Simulation summary

Si2H6* → SiH3SiH2* + H* on acac-precovered Rh(111) (1.9 acac/nm²), 1.57 nm² cell, acac: acetylacetonate / RPBE//rev-vdW-DF2 (remark: not checked against measurements; an adsorbed state may be short-lived; only a state on top of the layer, and a chemisorbed one may have been missed; it may split as it lands; a bond is so stretched that an adsorbate may be little more than its pieces) / reaction energy (each species adsorbed separately): -3.15 eV
reaction Ti(N(CH3)2)2(NH)Cl2* → Ti(N(CH3)2)2Cl2* + NH* on N/Ti-terminated TiN(100) / optB88-vdW//rev-vdW-DF2 (remark: this method puts whole depositions too far uphill) / reaction energy (each species adsorbed separately): 0.94 eV
reaction acac* → CH3C(O)CHC(CH2)O* + H* on Si-terminated CoSi2(111), acac: acetylacetonate / RPBE//rev-vdW-DF2 (remark: not checked against measurements) / reaction energy (each species adsorbed separately): -0.14 eV
amorphous Ta2O5 surface bearing 4.7 OH groups per nm², reaction HfCp2Cl2 → HfC10H10Cl* + Cl* (HfCp2Cl2 = dichlorobis(cyclopentadienyl)hafnium), cell footprint 1.27 nm² / r2SCAN+rVV10 (remark: not checked against measurements; one patch of a glass that a learned potential made; other bonds change too; the slab has a lower form) / reaction energy (from the separated reactants to the adsorbed products): -1.70 eV